Simulation summary

According to r²SCAN+rVV10, Ce-doped Pbcn HfO2 (6.25 cat.% Ce) (epitaxial constraint: polar phase (001), biaxial strain +1%, orientation of lowest energy for this phase, 1 SQS, Hf30Ce2O64) has an average Bader charge per Ce atom of 2.44 e, an average Bader charge per Hf atom of 2.75 e and an average Bader charge per O atom of -1.36 e. At the transition-state theory with Eckart tunneling on PBE0-D3(BJ)//ωB97X-D3(BJ) level, the protolytic elimination of HI from Ta(OH)2I3 + H2O to form Ta(OH)3I2 in the gas phase (remark: the same calculation in ωB97M-V missed its lab check on rates; overstated, as the saddle lies below the reactants) shows a log10(k_∞/cm³ molecule⁻¹ s⁻¹) at 100 °C of -13.0, a log10(k_∞/cm³ molecule⁻¹ s⁻¹) at 200 °C of -13.2, a log10(k_∞/cm³ molecule⁻¹ s⁻¹) at 300 °C of -13.4 and a log10(k_∞/cm³ molecule⁻¹ s⁻¹) at 400 °C of -13.5.